Computed values

compound & system & method & remark & result \\
\hline
GaN (10-10) surface, otherwise clean & reaction Cl* + H* → HCl(g) (recombinative desorption) at two bonded surface atoms (Ga-Cl and N-H), surface cell area 1.32 nm² & rev-vdW-DF2//r²SCAN+rVV10 & r2SCAN+rVV10 missed its lab check on barriers; no saddle was found & activation energy E_a 2.89 eV \\
SiMe2Cl2 adsorbed on fluorinated α-Al2O3(0001), with 15.3 bridging F per nm² & not dissociated, surface concentration 0.73E14 cm-2 & r²SCAN+rVV10 & - & E_def(surface) 0.00 eV; deformation energy of the adsorbate 0.00 eV; E_int between the deformed adsorbate and surface -0.33 eV; adsorption energy contribution from nonlocal vdW correlation -0.26 eV \\
amorphous InGaZnO_x (In/Ga/Zn molar ratio 2/1/3) & O atom (bonded to 3 In and 1 Zn; 3.71 Å from the defect) at interstitial H (charge +1; as a hydroxyl; nearest metals Zn at 2.3 Å, Zn at 2.3 Å, Zn at 2.7 Å, Zn at 2.7 Å and Ga at 2.8 Å) & DFT (r2SCAN) & such values missed their lab check; a learned potential made the glass & ¹⁷O quadrupole coupling constant (C_Q) 3.59 MHz; electric field gradient asymmetry parameter 0.13 \\
the aqueous conversion of [Zr(C3H2O4)2(H2O)4] (square antiprismatic, singlet, ligand bound by 4 carboxyl O) to [Zr(C3H2O4)2(H2O)3] (capped trigonal prismatic, singlet, ligand bound by 4 carboxyl O) & balanced by liquid water; ligand, in any protonation state: malonate & ωB97M-V/SMD//B3LYP-D4 with no outer waters & not checked against measurements & standard Gibbs energy change (ΔG°, 25 °C) -4.0 kJ mol⁻¹ \\
(0001) face of beta-Si3N4 bearing 6.0 OH and 6.0 NH species per square nanometre & C atom (in C8H25HfN4; bonded to 3 H and N; C-N 1.44 Å; one of 6 alike) of reacted Hf(NMe2)4 (turned into C8H25HfN4 (with H from the slab, on O)), adsorption density 0.67 nm⁻² & r²SCAN on r²SCAN+rVV10 geometries & the surface is metastable, as it has a lower form; other products may be lower & Bader atomic charge q(C) in the electronic ground state 0.38 e; Bader atomic charge q(C) in the core-hole final state, hole charge counted -0.75 e; number of electrons gained by the adsorbate on core-hole formation from Bader analysis, which overestimates the charge transfer 0.07; difference between the highest and lowest initial-state C 1s shifts of like atoms 0.49 eV \\
5-layer stack of BN in Ab Ca Ac Ca Ac stacking & site order: bottom to top, uppercase = anion & optB86b-vdW & not checked against measurements & change in average atomic-site electrostatic potential from layer 1 to layer 2 (numbered from the bottom up) -114.5 mV; change in average atomic-site electrostatic potential from layer 2 to layer 3 (numbered from the bottom up) -1.0 mV; change in average atomic-site electrostatic potential from layer 3 to layer 4 (numbered from the bottom up) -1.1 mV; change in average atomic-site electrostatic potential from layer 4 to layer 5 (numbered from the bottom up) -23.9 mV \\
surface reaction WCl5* + H* ⟶ WCl4* + HCl* on the W(110) slab & - & optB88-vdW//rev-vdW-DF2 & the same calculation in rev-vdW-DF2 missed its lab check; the barrier may be far too high, as the path may not begin at the reactant's lowest pose; only an estimate, as no saddle converged & E_a relative to separately adsorbed reactants 2.29 eV \\
a-InZnO (In:Zn = 5:1) & O atom (bonded to 3 In and 1 Zn; 2.63 Å from the defect) at an O vacancy holding two H (charge 0; as two H on metals; the missing O was bonded to 3 In; nearest metals In at 2.0 Å, In at 2.1 Å, In at 2.3 Å, In at 2.8 Å and In at 3.3 Å) & HSE06 on r²SCAN geometries & such values missed their lab check; a learned potential made the glass & ¹⁷O quadrupole coupling constant (C_Q) 5.04 MHz \\